Mg6VO8 [Fm-3m] | HSE06 hybrid DFT | maximum local magnetic moment: 0.78 Bohr magnetons | saturation magnetic polarisation J_s: 0.00 T | energy gain of the FM state over the most stable alternative spin configuration: -1 meV per magnetic atom
V₆O₁₃ [C2/m] | r2SCAN+U (remark: the magnetic order is undecided) | maximum local magnetic moment: 0.80 Bohr magnetons | saturation magnetic polarisation J_s: 0.21 T | absolute spin polarisation at the Fermi level: 100 % | energy gain of the FM state over the most stable alternative spin configuration: 0.9 meV per magnetic atom
SrCo₃O₆ [Cmcm] | r2SCAN meta-GGA (remark: the magnetic order is undecided) | maximum local magnetic moment: 0.25 Bohr magnetons | saturation magnetic polarisation J_s: 0.00 T | absolute spin polarisation at the Fermi level: 0.00 % | energy gain of the FM state over the most stable alternative spin configuration: -1 meV per magnetic atom
ScGa [Cmcm] | r2SCAN meta-GGA (remark: the magnetic order is undecided) | maximum local magnetic moment: 0.10 Bohr magnetons | saturation magnetic polarisation J_s: 0.05 T | absolute spin polarisation at the Fermi level: 23 % | energy gain of the FM state over the most stable alternative spin configuration: 2 meV per magnetic atom